With r2SCAN+rVV10, we obtain for a bilayer of WSSe (S-W-Se from the bottom) on WSSe (Se-W-S from the bottom) midway between AbA BcB and AbA CaC stacking (at +4% biaxial strain, sites lettered from the bottom, anions in capitals) (remark: not checked against measurements) an energy relative to AbA BcB stacking of 17.41 meV per unit cell and an interlayer spacing between the facing atomic planes of 3.154 Å.